With HSE06 hybrid DFT, we obtain for a thin film exposing the (110) face of MoO2 (molybdenum(IV) oxide) (about 10 Å thick, with S for the outermost O) an E_vac − EF of 5.2 eV.

With BLYP, we obtain for the (100) surface of Hf2Ga2Al [Fdd2] (7.0 Å film) an E_vac − EF of 3.4 eV.

With DFT (PBEsol), we obtain for the (10-11) surface of Ti6ZrSb6 [P6/mmm] (4.3 Å film) an E_vac − EF of 4.3 eV.

Calculations on the (0 0 1) surface of PtN2 (platinum dinitride) [Pa-3] (12.0 Å film) with HLE17 yield an E_vac − EF of 6.1 eV.

With SG4, we obtain for the (1 1 0) surface of Zn5Cu4Ag [P4/mmm] (8.1 Å film) an E_vac − EF of 4.4 eV.

With HSE06 hybrid DFT, we obtain for the (10-11) surface of Mo2W3Ta2 [R-3m] (11.4 Å film) an E_vac − EF of 3.9 eV.

With rev-vdW-DF2, we obtain for the (111) surface of Pt3In8Ga [Pm-3m] (11.1 Å film) an E_vac − EF of 4.3 eV.

Calculations on a thin film exposing the (110) face of V5Ti (about 14 Å thick ({211} on the underlying cubic axes), with Nb for the outermost V) with r2SCAN meta-GGA yield an E_vac − EF of 3.6 eV.

With HSE06 hybrid DFT, we obtain for the (10-10) surface of Cu4PtCo [P-3m1] (13.5 Å film) an E_vac − EF of 4.6 eV.

With HISS, we obtain for the (1 0 1) surface of NiNb4P [P4/mcc] (5.8 Å film) an E_vac − EF of 4.0 eV.

Calculations on the (11-20) surface of Sc2MgN [P63/mmc] (6.4 Å film) with HSEsol yield an E_vac − EF of 3.2 eV.

Calculations on the (1 1 0) surface of AlMnV4 [P4/mmm] (8.4 Å film) with DFT (PBEsol) yield an E_vac − EF of 4.8 eV.